Simulation summary

Compound  Space group  Case  Theory  Remark  Result
rock-salt hafnium carbide  -  substitutional chromium on the hafnium site, 1 of 16 replaced  HSEsol  doubtful  total spin magnetic moment of the cell 2.637 μB
MgZnSiO$_{4}$  Cm  substitutional boron on the silicon site (site 1 of 2), 1 of 4 replaced  AM05  -  total spin magnetic moment of the cell 1 μB; largest atomic spin magnetic moment 0.318 μB
wolframite-type ScTaO4  P2/c  Gd substituting for Sc, 1 in 4  r²SCAN  -  total spin magnetic moment of the cell 7 μB; largest atomic spin magnetic moment 6.744 μB
Ba$_{2}$AuO$_{2}$Br  R$\bar{3}$m  substitutional sulfur on the bromine site, 1 of 4 replaced  r2SCAN+D3(BJ)-ATM  -  total spin magnetic moment of the cell 0.997 μB; largest atomic spin magnetic moment 0.190 μB
K$_{2}$TiAs$_{2}$  Ibam  substitutional niobium on the titanium site, 1 of 6 replaced  TASK  -  total spin magnetic moment of the cell 1 μB; largest atomic spin magnetic moment 0.450 μB
HfZr3VN5  I4mm  neutral N vacancy (next to 4 V and 2 Zr), 50-atom cell  HSE06  not the ground state  total spin magnetic moment of the cell 11.6 μB; largest atomic spin magnetic moment 2.120 μB
CsNaTiO3  Cmcm  Br substituting for O (6-fold site), 1 in 24  TASK  -  total spin magnetic moment of the cell 1 μB; largest atomic spin magnetic moment 0.829 μB
In$_{4}$PAs$_{2}$Sb  I$\bar{4}$  neutral native arsenic interstitial, simulation box of 32 atoms  LDA  doubtful  total spin magnetic moment of the cell 0.178 μB; largest atomic spin magnetic moment 0.081 μB
hafnium germanate  I4$_{1}$/a  substitutional gold on the germanium site, 1 of 4 replaced  r²SCAN  -  total spin magnetic moment of the cell 1 μB; largest atomic spin magnetic moment 0.367 μB
ScAlN$_{2}$  Pmc2$_{1}$  neutral aluminum monovacancy, simulation box of 32 atoms  AK13  -  total spin magnetic moment of the cell 1 μB; largest atomic spin magnetic moment 0.327 μB
SiSTe  P$\bar{1}$  substitutional antimony on the silicon site, 1 of 12 replaced  rev-vdW-DF2  doubtful  total spin magnetic moment of the cell 0.058 μB; largest atomic spin magnetic moment 0.009 μB
SrBi$_{2}$S$_{4}$  R$\bar{3}$m  substitutional lead on the bismuth site, 1 of 8 replaced  rVV10  doubtful: the moment doesn't fit the electron count, so bands are partly filled on this k-mesh  total spin magnetic moment of the cell 0.778 μB; largest atomic spin magnetic moment 0.136 μB
BiSbOS$_{2}$  Cmme  substitutional arsenic on the sulfur site (4-fold site), 1 of 12 replaced  HSE06+D3(BJ)  doubtful  total spin magnetic moment of the cell 0.111 μB; largest atomic spin magnetic moment 0.026 μB
ε-tricobalt nitride  -  substitutional aluminum on the cobalt site, 1 of 18 replaced  HISS  doubtful: the k-mesh, or the interpolation on it, may be too coarse  total spin magnetic moment of the cell 30 μB; largest atomic spin magnetic moment 2.171 μB
BaTl$_{2}$S$_{2}$  R$\bar{3}$m  substitutional zinc on the thallium site, 1 of 14 replaced  rVV10  -  total spin magnetic moment of the cell 1 μB; largest atomic spin magnetic moment 0.135 μB
MgBeSe$_{2}$  Cm  substitutional arsenic on the selenium site (next to 1 Be), 1 of 24 replaced  r²SCAN  -  total spin magnetic moment of the cell 1 μB; largest atomic spin magnetic moment 0.296 μB
Ga$_{5}$Al$_{3}$Se$_{7}$S  P3m1  substitutional phosphorus on the selenium site (site 3 of 7), 3.57% P-doped  rVV10  -  total spin magnetic moment of the cell 1 μB; largest atomic spin magnetic moment 0.219 μB
MnWN$_{2}$  P6$_{3}$/mmc  substitutional antimony on the tungsten site, 1 of 8 replaced  r2SCAN-L  doubtful  total spin magnetic moment of the cell 18.7 μB
chalcocyanite (copper(II) sulfate)  -  neutral native copper interstitial, simulation box of 48 atoms  r²SCAN  not the ground state  total spin magnetic moment of the cell 7 μB; largest atomic spin magnetic moment 0.664 μB
beta′-molybdenum(VI) oxide  -  substitutional hafnium on the molybdenum site (site 2 of 2), 1 of 8 replaced  mTASK  -  total spin magnetic moment of the cell 1.999 μB; largest atomic spin magnetic moment 0.758 μB
CuAl$_{2}$AsSe$_{2}$  I$\bar{4}$m2  substitutional bismuth on the selenium site, 1 of 10 replaced  AK13  -  total spin magnetic moment of the cell 1 μB; largest atomic spin magnetic moment 0.292 μB
iron dititanate  P$\bar{1}$  neutral titanium monovacancy, simulation box of 32 atoms  LDA  -  total spin magnetic moment of the cell 0.000 μB; largest atomic spin magnetic moment 4.023 μB
Al$_{2}$PAs  P3m1  neutral arsenic monovacancy (site 4 of 4), simulation box of 64 atoms  r2SCAN+D4  doubtful  total spin magnetic moment of the cell 1 μB
Co$_{3}$CuS$_{8}$  R$\bar{3}$  substitutional tin on the cobalt site, 1 of 6 replaced  HSE06  -  total spin magnetic moment of the cell 5 μB; largest atomic spin magnetic moment 1.534 μB
MoSTe  Pnma  N substituting for S, 1 in 8  rVV10  doubtful  total spin magnetic moment of the cell 0.333 μB; largest atomic spin magnetic moment 0.047 μB
Sr$_{3}$AlO$_{4}$H  I4/mcm  substitutional nitrogen on the oxygen site, 1 of 16 replaced  r2SCAN+D3(BJ)-ATM  -  total spin magnetic moment of the cell 1 μB; largest atomic spin magnetic moment 0.633 μB
TiO2  I4/m  N substituting for O (2-fold site), 1 in 24  LDA  -  total spin magnetic moment of the cell 1 μB; largest atomic spin magnetic moment 0.810 μB
cubic perovskite cesium manganese chloride  -  substitutional bismuth on the manganese site, 1 of 8 replaced  PBEsol  -  total spin magnetic moment of the cell 4 μB; largest atomic spin magnetic moment 4.364 μB
Cs$_{2}$CrHg$_{2}$Br$_{4}$  I4/mmm  substitutional aluminum on the mercury site, 1 of 8 replaced  r2SCAN+rVV10  -  total spin magnetic moment of the cell 17 μB; largest atomic spin magnetic moment 3.879 μB
NiAlS2  I-42d  Pt substituting for Ni, 10% Pt  r²SCAN  -  total spin magnetic moment of the cell 10 μB
Ag$_{2}$MnSnS$_{4}$  I$\bar{4}$2m  substitutional cobalt on the silver site, 1 of 8 replaced  N12  -  total spin magnetic moment of the cell 22 μB; largest atomic spin magnetic moment 4.121 μB
AgNCO  P2$_{1}$/m  neutral antisite carbon on the nitrogen sublattice, simulation box of 32 atoms  rVV10  doubtful: it relaxed to a cell whose proportions differ from the given one's by over 8%  total spin magnetic moment of the cell 1 μB; largest atomic spin magnetic moment 0.169 μB